Computed values

## CaCuAl9 in P4/nmm, spin-restricted
r²SCAN results
mean atomic volume: 17.3 Å3/atom

## Cu2GaAl2 in P-3m1, (10-10)-oriented surface
r²SCAN results
γ_surf: 1.00 J/m^2

## AgZn2AlS4 in I-42m
HSE06 results
mean atomic volume: 20.6 Å3/atom

## +0.5%-strained HO–Si(NH)–O–Si–SH dimer surface
PBE results
sum of the strain and steric energies: 0.61 eV per dimer
IP: 4.88 eV

## Au3I2Cl in Cmme
r²SCAN+rVV10 results
magnetic moment per atom: 0.00 μ_B/atom

## LiSrAsS4 in I-4
r²SCAN+rVV10 results
formation enthalpy: -1.14 eV atom⁻¹

## Ag3TeI in R3
r²SCAN+rVV10 results
density: 7.32 g/cm3
energy relative to competing phases: 24 meV per atom
energy of cohesion: 2.82 eV atom⁻¹

## YCo3 in C2/m
r²SCAN results
formation enthalpy: -0.09 eV atom⁻¹

## Cu2O grown in a hydrogen ambient (10^−2 bar, 1100 °C, anion share 0.7) with Li at a doping level of 10^18 cm⁻³ and given a post-growth anneal at 400 °C
HSE06 with PBEsol spin-orbit and vibrational shifts results
remark: hydrogen from H2 or its compound with the anion, whichever gives it the lower chemical potential
acceptor depth: 0.145 eV

## Li3ErCl6 in P321
r²SCAN+rVV10 results
remark: 4f moments left out
magnetic moment per atom: 0.00 μ_B/atom

## NaLi2BiCl6 in R-3, (0001) surface, against: GaAs
band alignment (HSE06, as a correction to r²SCAN+rVV10) results
HSE06 conduction band offset relative to GaAs: 1.13 eV
Ev(GaAs) − Ev at the HSE06 level: 2.40 eV
lower of the HSE06 electron and hole injection barriers from GaAs: 1.13 eV

## SrCrO4 in P21/m
r²SCAN+rVV10 results
formation enthalpy: -2.54 eV atom⁻¹
measured: SrCrO4 (monoclinic, P21/c): formation enthalpy -1435 kJ/mol, or -2.479 eV/atom

## ReAl2 in I4/mmm
r²SCAN results
maximum local moment m_max: 0.49 Bohr magnetons
saturation magnetization: 0.23 T
unsigned degree of spin polarisation at EF: 54 %
lowest energy among non-FM spin configurations, referenced to FM: 29.9 meV per magnetic atom

## GeH3AsH2 on a Ge–Ge dimer of Ge(100)
CCSD(T) embedded in MP2 results
adsorption energy E_ads of the intact molecule (positive if exothermic): 0.816 eV
energy barrier for H migration: 0.530 eV
binding energy of the dissociatively adsorbed molecule: 2.42 eV
energy of the intact adsorbate relative to the dissociated state: 1.60 eV

## Na3LuI6 in C2
HSE06 results
calculated min. direct gap: 4.61 eV

## Yb2RuH6 in Fm-3m, (110)-oriented surface
r²SCAN+rVV10 results
γ_surf: 1.38 J/m^2

## GaSb with 35% AlSb, doped with 10^19.38 cm⁻³ Si, grown at 700 °C with anion share 0
VASP (PBEsol with hybrid band edges) results
log₁₀(p/cm⁻³): 19.37
solid solubility as log10(atoms/cm³): 19.58
supersaturation of the dopant: -0.0783 eV

## CsMgI3 in P6_3/mmc
r²SCAN+rVV10 results
formation enthalpy: -1.48 eV atom⁻¹

## HO–Si(NH)–O–Si–H surface dimer under +1.5% strain
Quantum ESPRESSO (PBE, equivalent core) results
core-level shift (CLS) of O 1s: 0.35 eV
Si(2p) core-electron binding energy shift at the left atom: 1.92 eV
shift in 2p binding energy of the Si atom on the right: 1.22 eV

## Rb2Rh3Pb5 in R-3m, (0001)-oriented surface
PBE results
WF: 1.49 eV

## crystal of silicon grown at 1200 °C with boron impurities at a density of 10^20.4 cm⁻³
HSE (25% exact exchange in Si, 33% in Ge) defect energies with mass action results
log₁₀(p/cm⁻³): 20.40
solid solubility as log10(atoms/cm³): 19.68
supersaturation of the dopant: 0.420 eV

## chalcopyrite CuGaTe2 in I-42d
HSE06+D3 results
calculated bandgap: 1.58 eV
measured: band gap 1.23 eV (chalcopyrite)

## BaNiAs in Cmce
r²SCAN results
calculated min. direct gap: 0.25 eV

## Ge in Al18Ga30N48
VASP (PBEsol, Makov-Payne) results
depth of the (+/−) charge transition level: -0.801 eV
energy for optical ionization: 0.617 eV

## CuBr with 50% CuI, doped with 10^16.35 cm⁻³ Li, grown at 225 °C with anion share 0.95
HSE (33% exact exchange) defect energies in mass action results
remark: an upper limit
decimal logarithm of the compensation charge density in cm⁻³: 12

## BaCuN in C2/c, (001)-oriented surface
r²SCAN+rVV10 results
γ_surf: 0.88 J/m^2

## GaO(OH) in R3m
HSE06 results
calculated min. direct gap: 5.80 eV
measured: GaO(OH) (α, orthorhombic, Pnma): optical gap 5.27 eV (direct allowed, sol-gel film on quartz annealed at 300 C, UV-VIS absorption)

## LuSF in R-3m
HSE06 results
calculated bandgap: 3.55 eV

## Rh3TlB2 in P-6m2, (0001) surface, another cut
r²SCAN+rVV10 results
γ_surf: 1.67 J/m^2

## Cs3I2Cl in P-3m1
HSE06 results
calculated bandgap: 5.37 eV

## La2PdAu in P2_1/m
r²SCAN results
formation enthalpy: -0.87 eV atom⁻¹

## Sr2N in R-3m, spin-restricted
r²SCAN results
formation enthalpy: -0.69 eV atom⁻¹